With a mean-field microkinetic model on r2SCAN+rVV10//rev-vdW-DF2 (worse than guessing on published processes), we obtain for thermal ALD of CoSi on Co/Si-terminated CoSi(100) from Co(CH2CHCH2)(CO)3, then SiH3Cl (doses: 10 Pa for 2 s then 100 Pa for 10 s, with 5 s purges) (remark: this model missed its lab check; growth from the precursor alone may be false; the model has no sink for the precursor's carbon, so any that stays limits growth; the slab's lower magnetic state isn't used; no growth of CoSi, with solid C favoured; that may be false, as this functional puts deposition too far uphill; not yet steady) a net Co GPC at 100 °C of 0.0087 atoms/nm² and a net Si GPC at 100 °C of 0.00 atoms/nm².